Computed values

[r2SCAN+rVV10] Y2ScTe2 (P4/mbm): states at Fermi level with spin-orbit coupling = 0.60 per eV per atom
[r2SCAN+rVV10] La₅STe₄ (I4/mmm): states at Fermi level with spin-orbit coupling = 0.59 per eV per atom
[r2SCAN] La2ScSn2 (Immm): states at Fermi level with spin-orbit coupling = 0.47 per eV per atom
[r2SCAN] Bi₂Pd₈Sn (Immm): states at Fermi level with spin-orbit coupling = 0.42 per eV per atom
[r2SCAN] Au₆In₂Sn (C2/m): states at Fermi level with spin-orbit coupling = 0.30 per eV per atom
[r2SCAN] N₂SSbZr₄ (P6̄m2): states at Fermi level with spin-orbit coupling = 0.31 per eV per atom
[r2SCAN] Au₃Ca₂In₄Si₂ (Cmmm): states at Fermi level with spin-orbit coupling = 0.35 per eV per atom
[r2SCAN] GaPt₂Sc₆ (Immm): states at Fermi level with spin-orbit coupling = 0.71 per eV per atom
[r2SCAN] La2Au6In (P-3m1): states at Fermi level with spin-orbit coupling = 0.46 per eV per atom
[r2SCAN] GePt₅ (P1̄): states at Fermi level with spin-orbit coupling = 0.73 per eV per atom
[r2SCAN] PdSn₂Sr (R3̄m): states at Fermi level with spin-orbit coupling = 0.30 per eV per atom
[r2SCAN] Al₄PtRhSc₂ (Amm2): states at Fermi level with spin-orbit coupling = 0.52 per eV per atom, cohesive energy with spin-orbit coupling = 5.05 eV/atom
[r2SCAN] Cu₅Pd₄Sb (P1̄): states at Fermi level with spin-orbit coupling = 0.29 per eV per atom
[r2SCAN] Cu₈Ir (I4/mmm): states at Fermi level with spin-orbit coupling = 0.44 per eV per atom, cohesive energy with spin-orbit coupling = 4.13 eV/atom
[r2SCAN] HfZn₃ (Cmcm): states at Fermi level with spin-orbit coupling = 0.34 per eV per atom, cohesive energy with spin-orbit coupling = 2.84 eV/atom
[r2SCAN] Au₂PdZn (I4/mmm): states at Fermi level with spin-orbit coupling = 0.26 per eV per atom